- amorphous InGaZnO4 of low density (4.75 g/cm³), In atom (with a share of the trapped electrons; neighbours O at 2.10, 2.26, 2.31, 2.42 and 2.53 Å; nearest metal Zn at 2.70 Å; 2.94 Å from the defect) at interstitial H (charge -1; as a hydroxyl; nearest metals Zn at 2.5 Å, In at 2.9 Å, Ga at 3.3 Å, Ga at 3.4 Å and Zn at 3.6 Å): LAK ΔSCF on r²SCAN geometries (remark: not checked against measurements; a learned potential made the glass; it may ionize in a larger cell; metals trap two of the electrons, and in HSE06 such forms are almost never as stable as charge +1; without the cell's charged background, about 0.2 eV higher per unit of positive charge) core-electron binding energy shift ΔCEBE of In 3d from the In mean in the defect-free film -0.63 eV